RPBE run on interstitial C at the asymmetric 61.9° grain boundary (1 -5 5)/(-7 -1 1) (Σ17) in fluorite CoSi2, site ranked 3 of 107 from the most stable by a learned potential, 0.99 solute atoms per nm² (remark: not checked against measurements; may depend on the cell's size) finished: segregation energy (segregated site minus most favorable site in bulk CoSi2) = -0.56 eV